DFT results

L12 MnNi3 in Pm-3m, +2% uniaxial strain along [001], other dimensions held; r2SCAN+rVV10; net spin moment: 1.39 μ_B/atom [observed: unstrained MnNi3 (Cu3Au type, Pm-3m): saturation moment per atom 1.1 μB (0 K, ordered)]
Sr2OPo in P4/nmm; r2SCAN+D4; formation energy per atom: -2.40 eV/atom
CdB$_{2}$O$_{4}$ (cadmium metaborate) in Cccm, -0.8% strain applied along the [100] axis; PBEsol0+SOC; calculated lowest direct band-gap energy E$_{dir}$: 5.544 eV
HfAu$_{2}$ in I4/mmm; BEEF-vdW; formation energy per atom: -0.48 eV/atom